Formula	Space group	Case	Theory	Remark	Result
gas-phase dissociative ionization e⁻ + ZnCl2(py) → ZnCl(py)⁺ + Cl + 2 e⁻	-	py: pyridine	PBE0-D3(BJ)//ωB97X-D3(BJ)	not checked against measurements	thermochemical threshold at 0 K 10.30 eV
cyclo[C(CH3)CH2CH2CH2CH2]* on Ir(111)	-	-	r2SCAN+rVV10//rev-vdW-DF2	the same calculation in rev-vdW-DF2 missed its lab check	E_f (vs. CH4(g), H2(g)) 4.06 eV
tetragonal PbTiO3	P4mm	interstitial Co	DFT-HSE06	a lower state may be missing; this method missed its lab check on levels	full width at half maximum of the emission band at 300 K for hole capture at charge +1 0.50 eV
chd adsorbed on Mo(110)	-	chd: 1,3-cyclohexadiene	rev-vdW-DF2	this method missed its lab check on binding energies	ΔG of adsorption at 200 °C and a pressure of 10 Pa, harmonic adsorbate model -1.39 eV; ΔG of adsorption at 300 °C and a pressure of 10 Pa, harmonic adsorbate model -1.10 eV; ΔG of adsorption at 400 °C and a pressure of 10 Pa, harmonic adsorbate model -0.82 eV